First-principles data

FeNi₂O₆Sb (space group R3, no. 146), (101̄7) facet by r2SCAN+U (remark: may be polar) => surface energy 1.50 J/m2
ruthenium osmium oxide Ru₂OsO₆ (space group P4₂/mnm, no. 136) by DFT (r2SCAN) => largest atomic moment 0.64 μB, magnetisation 0.00 T, size of the spin polarisation at Fermi level 0.00 %, lead of parallel spins over the best other order -9 meV per magnetic atom
BiInTe2 (space group R-3m), start: HSE06 by G₀W₀@HSE06 with spin-orbit coupling => margin of the class by G0W0 0.37 eV, inversion energy by G0W0 (negative if inverted) 0.37 eV, lasting inversion energy by G0W0 0.37 eV
cadmium zinc oxide Cd₂Zn₃O₅ (space group Pmn2₁, no. 31) by DFT (r2SCAN) => volume 12.3 Å³/atom
iron cobalt boride Fe₃CoB₂ (space group Cmmm, no. 65) by revTPSS => formation energy -0.34 eV/atom
Hf2VRu3 (space group P-3m1), (21-32) surface by DFT (r2SCAN) => work function 3.66 eV
lithium strontium chromium selenide Li₂SrCr₂Se₅ (space group P6₃/mmc, no. 194) by DFT (r2SCAN) => volume 22.3 Å³/atom
manganese vanadium telluride Mn₃VTe₄ (space group P6₃/mmc, no. 194), (303̄1) facet by r2SCAN+rVV10 => surface energy 0.73 J/m2
Al₂CO (space group Pna2₁, no. 33) by diffusion Monte Carlo on cohesion (with LDA's fixed nodes, against r2SCAN) => correction by diffusion Monte Carlo to the cohesive energy 0.00 eV per atom
manganese iron nickel boride Mn₂FeNiB₄ (space group Pmma, no. 51) by DFT (r2SCAN) (remark: the magnetic order is undecided) => largest atomic moment 2.51 μB, magnetisation 1.19 T, size of the spin polarisation at Fermi level 22 %, lead of parallel spins over the best other order 2 meV per magnetic atom
InSbSe (space group Pm, no. 6) by r2SCAN+rVV10 => bulk modulus 22 GPa
ZrTa2B4 (space group Immm), no spin by DFT (r2SCAN) => volume 10.8 Å³/atom
CaMn3GaGe (space group P-6m2) by DFT (r2SCAN) => bulk modulus 65 GPa
AgCdCuSe₄Si (space group I4̄, no. 82) by DFT (r2SCAN) => formation energy -0.45 eV/atom
Ta2MoN5 (space group P-1) by DFT (r2SCAN) => formation energy -0.94 eV/atom
bismuth niobium oxide Bi₃NbO₅ (space group P1̄, no. 2) by r2SCAN+rVV10 => density 8.23 g/cm³, energy above competing phases 51 meV/atom, cohesive energy 4.96 eV/atom